Calculated properties

thortveitite-type Zn$_2$P$_2$O$_7$
functional: HSE06
optical dielectric constant: 2.92
min. optical phonon freq. (Γ point): 63 cm-1
maximum phonon frequency ω$_{max}$ at Γ (with NAC): 1237 cm-1

KNd$_2$NbO$_6$ (potassium neodymium niobium oxide) (space group C2/m)
functional: r2SCAN
shear modulus G: 53 GPa
Young's modulus of elasticity: 136 GPa